DFT results

Formula  Symmetry  System  Method  DOS within ~0.2 eV of EF [states/eV per atom]
TiOBr  #59  two-dimensional crystal, 2 monolayers  rev-vdW-DF2  0.520